Calculated properties

Compound, Space group, System, Functional, Remark, Result
"aqueous conversion of [Mn(OH)4(H2O)2]⁻ (octahedral, quintet) to [Mn(OH)4(H2O)]⁻ (square pyramidal, quintet)", -, any H2O consumed or released counted as liquid water, PBE0-D3(BJ)/SMD//B3LYP-D4 with no outer waters, not checked against measurements; a structure keeps a stray imaginary mode, ΔG° at 25 °C -13.3 kJ/mol
solid C12H24Si3 (SMILES C[Si](C)(C)C#C[Si](C)(C)C#C[Si](C)(C)C), -, "molecular crystal, space group Fdd2, 2 formula units per primitive cell", PBE0-D4//rev-vdW-DF2, the same calculation in rev-vdW-DF2 missed its lab check on differences between like compounds, sublimation energy excluding zero-point and thermal contributions 107.1 kJ/mol; ΔH_sub(298 K) estimated as ΔE_static − 2RT 102.1 kJ/mol; D4 contribution to ΔE_sub (static) 117.2 kJ/mol
clean (111) surface of rhodium, -, "C atom (in CH3; bonded to 3 H, and to 2 Rh of the surface) of reacted SiMe3Cl (split into C2H6Si (on Rh), CH3 (on Rh) and Cl (on Rh)), θ = 1.01 nm⁻²", r²SCAN ΔSCF on r²SCAN+rVV10 geometries, "its lab check passed, but had no case like this; other products may be lower", "E_B(C 1s) (E_F = 0, calibrated to one experimental line) 283.85 eV"
HfO2, Pca21, "Ru migration by the interstitial mechanism, path: the lowest for long-range travel along one line, charge +1", r²SCAN, a rival form or path lies close; the supercell may bias an open shell's anisotropy; a loosely converged saddle; not checked against measurements, "biaxial strain sensitivity of the activation energy for migration, (001) plane, tension positive -47 meV/%; strain derivative of the migration barrier for uniaxial stress along [100] (tensile strain positive) -27 meV/%"